Computed values

We ran rev-vdW-DF2 on SiH3CH3* on Si-terminated t-MoSi2(112) (remark: this method missed its lab check on binding energies) and found that its adsorption Gibbs free energy ΔG_ads(T, p) at T = 200 °C and p = 10 Pa, harmonic approximation is 0.72 eV, its adsorption Gibbs free energy ΔG_ads(T, p) at T = 300 °C and p = 10 Pa, harmonic approximation is 0.93 eV and its adsorption Gibbs free energy ΔG_ads(T, p) at T = 400 °C and p = 10 Pa, harmonic approximation is 1.13 eV.